At the MACE-MPA-0 (machine-learned potential) level, NbTiO4 in P4/mmm shows a formation enthalpy of -2.7 eV atom⁻¹.